First-principles data

* W(110) (clean surface), inhibitor layer of (3-aminopropyl)triethoxysilane (bound by APTES → SiC7H18NO2* + C2H5O*), cell footprint 1.48 nm²: RPBE//r2SCAN+rVV10 (remark: r2SCAN+rVV10 missed its lab check on layers' densities and losses) saturation coverage (until sites run out or further molecules gain over 2.2 eV less than the first) 0.7 molecules per nm²
* dissociation of adsorbed SiHBr3 into adsorbed SiHBr2 and Br on Mo(110): rev-vdW-DF2 (remark: it probably has a faster way to split) Si-Br distance in the transition state (breaking bond) 2.35 Å, magnitude of the transition state's imaginary frequency (rigid slab) 31 cm-1, net Bader charge on the adsorbate in the transition state -0.31 e, zero-point correction to the forward barrier -0.02 eV
* V_O near an interface of HfO2/SiO2/Si(110), in HfO2 (amorphous), distance 0.9 Å to the first SiO2–HfO2 boundary, interface 2, site with 3-fold hafnium coordination: HSE06 (remark: one site in one model; a lower structure may be missing; this method missed its lab check) effective correlation energy U (charge +1) -0.29 eV
* clean Pnma-NiSi(010) (shortest cell edge along b), etch step HCl(g) → Cl (on 2 Ni) + H (on 1 Si) (HCl breaking its H-Cl bond), simulation cell with a 1.13 nm² cross-section parallel to the surface: RPBE//r2SCAN+rVV10 (remark: not checked against measurements; the surface is metastable, as it has a lower form) activation barrier (from the adsorbed state) 0.01 eV, transition-state energy (relative to the separated reactants) 0.10 eV, reverse barrier 1.00 eV, overall barrier (largest rise from any state to a later one) 0.10 eV
* hydroxylated monoclinic ZrO2(-111) slab carrying 4.5 bridging OH groups per square nanometer, band of the O-H stretch of weakly hydrogen-bonded OH bonded to two Zr (one mode per cell) at the reacting site after the step O-H* + HfCl4 → O-HfCl3* + HCl, cell covering 1.3 square nanometres: r2SCAN+rVV10 (remark: the product may have lower forms) mean length of the stretching bonds 0.967 Å, Cartesian force constant between the bond's two atoms (along the bond) 45.8 eV/Å², hydrogen-bond length from H to Cl 2.23 Å
* low-density a-InGaZnO4 (ρ = 5.24 g/cm³), H atom (of a hydroxyl; nearest O at 0.964 and 2.40 Å; its O has In at 2.11 Å (which has 4 O), In at 2.13 Å (5 O)) at an O vacancy holding two H (charge +2; as one H on metal and a hydroxyl; the missing O was bonded to 2 In and 2 Zn; nearest metals In at 2.0 Å, In at 2.2 Å, Zn at 2.2 Å, Zn at 2.3 Å and Ga at 3.4 Å): r2SCAN (remark: such values missed their lab check, which had only other elements; a learned potential made the glass) quadrupole coupling C_Q of ²H 0.310 MHz, field-gradient asymmetry η 0.03
* a-SiO2 (4.1 OH/nm²), O atom (in a molecule with no bond to the surface; bonded to S; accepting an H bond from O; one of 2 alike) of intact adsorbed MeSO3H, surface coverage 0.69 nm⁻²: HSE06 ΔSCF on r2SCAN+rVV10 geometries (remark: its lab check passed, but had no case like this; one small patch, and a learned potential made the glass; the surface is metastable, as it has a lower form) core-level O 1s binding energy (from the vacuum level of the adsorbate-free surface, calibrated to one measured line) 537.82 eV, core-level O 1s binding-energy shift (relative to the substrate's own line) -0.35 eV
* bilayer-stepped 4H-SiC(0001):H surface, reaction CH4(g) + H* → CH3* + H2(g) (exchange with a surface group; the two bonds swap partners) at a surface C atom at a step's edge, cell cross-section 2.62 nm² parallel to the surface: r2SCAN+rVV10 zero-point correction to the adsorption energy before reaction 0.03 eV, zero-point correction to the reaction energy (from the separated reactants to the separated products) -0.18 eV
* the gas-phase reaction Ga(OH)3 → Ga(OH)2 + OH: ωB97M-V//PBE0-D3(BJ) (remark: not checked against measurements) bond dissociation enthalpy at 298 K 419.9 kJ/mol, Gibbs energy of reaction at 298 K and 1 bar 373 kJ/mol, Gibbs energy of reaction at 500 K and 1 bar 340 kJ/mol, Gibbs energy of reaction at 700 K and 1 bar 308 kJ/mol
* native oxide of tungsten, modeled as amorphous WO3 with 4.1 OH per nm², reaction O-[C3H9Si]* + HfCl4 → O-HfCl3* + [C3H9Si]Cl at a full inhibitor layer of (dimethylamino)trimethylsilane (bound by SiMe3(NMe2) + H* → SiC3H9* + C2H7N; 2.7 per nm²), cell footprint 1.46 nm²: ωB97M-V//r2SCAN+rVV10 (remark: not checked against measurements; one patch of a glass that a learned potential made) reaction energy (from the separated reactants to the adsorbed products) 0.47 eV, reaction energy (from the separated reactants to the separated products) 0.02 eV
* amorphous In-Zn-O with In:Zn = 1:1, nearest metal to an H on metal at interstitial H (charge -1): HSE06 ΔSCF on r2SCAN geometries (remark: not checked against measurements; a learned potential made the glass; some sites may ionize in a larger cell; some sites include a lasting rearrangement of the glass; most sites probably have a lower form) scatter (1σ) of the core-level Zn 2p binding-energy shift (over 10 sites where that is Zn) 0.26 eV
* perovskite-structured SrSnO3, epitaxial (110) film, in-plane biaxial strain of -2%, orthorhombic Pnma: r2SCAN+rVV10 (remark: not checked against measurements) effective coordination number of Sn 6, largest displacement of Sn from its ideal site 0.00 Å, largest displacement of O from its ideal site 0.41 Å
* O interstitial in amorphous In-Zn-O (In:Zn = 5:1), at a site where it rests at charge 0 as a peroxide ion, with O bonded to In at 2.31 Å, In at 2.36 Å, In at 2.42 Å, and O bonded to Zn at 2.06 Å, In at 2.20 Å, In at 2.39 Å: DD-PBE0 (remark: a learned potential made the glass; not checked against measurements, and a related check on crystals missed; a single hole may be bound too weakly; one site in one model; a lower form of another sort isn't counted) effective correlation energy U -1.29 eV
* Rh(Ru) Σ11 (113)/[1-10] symmetric tilt grain boundary, fcc Rh host with Ru at the boundary, substitutional at the most open Rh site, one solute per 0.84 nm²: r2SCAN (remark: this method missed its lab check) segregation energy from a substitutional site in bulk Rh (negative if bound) 0.09 eV
* reaction H2O + Si(OH)3(NHSiF3) → SiF3(NH2) + Si(OH)4 in aqueous solution, undissociated solutes at 1 mol L⁻¹ in pure water, no explicit solvent molecules: r2SCAN-D4/SMD//B3LYP-D4 (remark: checked against only a few measurements) Gibbs energy of reaction at 25 °C -46.8 kJ/mol
* a 4-layer stack of BN in Ab Ba Ac Ca stacking, sites lettered from the bottom, anions in capitals: HSE06 on r2SCAN+rVV10 geometries (remark: not checked against measurements) mean electrostatic potential at layer 2's atoms minus layer 1's (from the bottom) 24.0 mV, mean electrostatic potential at layer 3's atoms minus layer 2's (from the bottom) 113.2 mV, mean electrostatic potential at layer 4's atoms minus layer 3's (from the bottom) -18.9 mV
* vacuum-separated HfO2 (011) slab containing 8 cation planes and constructed from the non-centrosymmetric orthorhombic structure (space group Pca2_1), polarization along c, 1 NH2⁻ adsorbed on the positive surface and 1 H⁺ on the negative surface per 37 Å² cell: r2SCAN+rVV10 (remark: not checked against measurements) mean cation Bader charge in cation layer 1 (counted from the polarization's positive face) 2.58 e, mean cation Bader charge in cation layer 2 (counted from the polarization's positive face) 2.64 e, mean cation Bader charge in cation layer 3 (counted from the polarization's positive face) 2.66 e, mean cation Bader charge in cation layer 4 (counted from the polarization's positive face) 2.66 e, mean cation Bader charge in cation layer 5 (counted from the polarization's positive face) 2.66 e, mean cation Bader charge in cation layer 6 (counted from the polarization's positive face) 2.66 e
* two-atom system of uncharged Sc and Pd in free space, ΔE = E_pair − ΣE_atom, lowest electronic state identified: scalar-relativistic CCSD(T) (remark: not checked against measurements) interaction energy (1.3 Å apart) 25.49 eV, interaction energy (1.4 Å apart) 14.47 eV, interaction energy (1.5 Å apart) 7.546 eV, interaction energy (1.6 Å apart) 3.252 eV, interaction energy (1.8 Å apart) -0.934 eV, interaction energy (2 Å apart) -2.282 eV
* bare NiAl(110), N atom (bonded to 2 C and Hf; one of 2 alike) of intact adsorbed Hf(NMe2)4, coverage 1.08 per nm²: RPBE ΔSCF on r2SCAN+rVV10 geometries (remark: its lab check passed, but had no case like this; the hole is probably overscreened in this small cell) core-level N 1s binding energy (from the Fermi level, calibrated to one measured line) 398.15 eV
* α-phase Al2O3(0001) surface after hydroxylation, with an areal density of bridging OH of 15.3 nm⁻², reaction O-H* + O-MoF5* → (O)2MoF4* + HF (later ligand exchange; following O-H* + MoF6 → O-MoF5* + HF; the grafted Mo is bonded to one O of the surface), cell cross-section 1.37 nm² parallel to the surface: RPBE//r2SCAN+rVV10 (remark: not checked against measurements) reaction energy (to the separated products) 1.05 eV, reaction energy (to the separated products, at the best site found) 0.76 eV, reaction energy (to the adsorbed products, before desorption) 0.72 eV, desorption energy of the gaseous product 0.34 eV
* bare Ir(111) slab, surface Ir atom (bonded to 12 Ir; 2.2 Å below the surface's top heavy atom; one of 16 alike): PBEsol ΔSCF on r2SCAN+rVV10 geometries core-level Ir 4f7/2 binding energy (from the Fermi level, calibrated to one measured line) 60.96 eV, core-level Ir 4f7/2 binding-energy shift (relative to the substrate's own line) 0.15 eV
* m-phase ZrO2 (P21/c) containing yttrium at 6.25% and niobium at 6.25% of all cations, lattice-matched to the polar phase's (001) plane under 0% biaxial strain, own minimum-energy orientation, cation disorder from a single Zr28Y2Nb2O64 SQS: HSE06 on r2SCAN+rVV10 geometries (remark: not checked against measurements) highest filled level relative to the polar Pca21 film's (aligned at the anions) -0.08 eV, lowest empty level relative to the polar Pca21 film's (aligned at the anions) -0.09 eV
* cubic In2O3, yttrium-on-indium substitution (Y_In), charge +1, spin 1/2, on the In site with 6 O at a mean 2.19 Å, about C2 symmetry, nucleus: In with 6 O at 2.12 to 2.23 Å, 4.96 Å from the atom with the most spin, mean of 2 alike: HSE06 (remark: the isotropic part lacks core polarization) principal ¹¹⁵In hyperfine value (smallest in size) -14.1 MHz, principal ¹¹⁵In hyperfine value (middle in size) -15.5 MHz, principal ¹¹⁵In hyperfine value (largest in size) -15.7 MHz
* the gas-phase dissociative ionization e⁻ + IrCl3Br → IrCl3⁺ + Br + 2 e⁻: B2GP-PLYP-D3(BJ)//ωB97X-D3(BJ) (remark: not checked against measurements; includes a large, rough spin-orbit shift; a ground state's spin is unsure) thermochemical threshold energy at 0 K 11.09 eV